Computed values

DFT-HSE06 predicts that the C_B–H_i center in c-boron nitride (charge -1, spin 1/2, about Cs symmetry, nucleus: B with 4 N at 1.48 to 1.58 Å, 2.8 Å from the atom with the most spin, mean of 2 alike) (remark: this charge is never the stable one; in a test radical the isotropic part was over 25% off the all-electron value) has an isotropic ¹¹B hyperfine coupling constant of -8.80 MHz and a dipolar hyperfine coupling T of ¹¹B (A∥ = a_iso + 2T) of 1.45 MHz.